Computed values

Calculations on ilmenite-type CuO₃V (#148) with r²SCAN+U yield a magnetization M of 0.00 μB per atom.
Calculations on H₄Mg₃O₅ (#164) with r²SCAN+rVV10 yield a magnetization M of 0.00 μB per atom.
With r²SCAN+rVV10, we obtain for CTeZr₂ (#194) a magnetization M of 0.00 μB per atom.
With DFT (r2SCAN), we obtain for TiMn6Al5 (Immm) a magnetization M of 1.53 μB per atom.
With DFT (r2SCAN), we obtain for CuNbZr (#129) a magnetization M of 0.00 μB per atom.
With HSE06+D3, we obtain for ordered MgTe₀.₇₅Se₀.₂₅ (#25) a magnetization M of 0.00 μB per atom.
Calculations on LaGdO2 (R-3m) with DFT (r2SCAN) yield a magnetization M of 0.00 μB per atom.
Calculations on O₆RuSr₂Y (#14) with DFT (r2SCAN) yield a magnetization M of 0.00 μB per atom.